Simulation summary

Crystal; Symmetry; System; Theory; Remark; Result
AsC₂SiTi₄; P-6m2, #187; -; PBEsol; -; bulk modulus B 177 GPa
TaTi₂Zn₆ (10-10) surface; P6/mmm, #191; 12.6 Å film; r2SCAN+SOC; -; N(E) within ~0.2 eV of E_F 0.883 states/eV per atom
AgInLaSr; -; (110) film, about 8 Å thick, with Ga for the outermost In; optB86b-vdW; -; WF 3.17 eV
CoLa₂NiO₆ (11-20) surface; R-3, #148; 10.9 Å film; vdW-DF-cx; doubtful; spin polarization near E_F -65.77 %
YNi2CuGa4; R-3m; (11-20) surface, 10.1 Å film; r2SCAN; -; γ_surf 1.26 J/m^2
O₇SbY₃; Cmcm, #63; Ge_Sb, 1 in 4; LDA; doubtful: the moment doesn't fit the electron count, so bands are partly filled on this k-mesh; "total spin moment per cell 0.773 Bohr magnetons; highest spin moment of any atom 0.161 Bohr magnetons"
S₂Zr; R-3m, #166; sheet, 1 layer; rVV10; -; energy of cleavage 0.35 J/m^2
PtRhTiZn (100) surface; I-4m2, #119; 8.0 Å film; vdW-DF2; -; N(E) within ~0.2 eV of E_F 0.791 states/eV per atom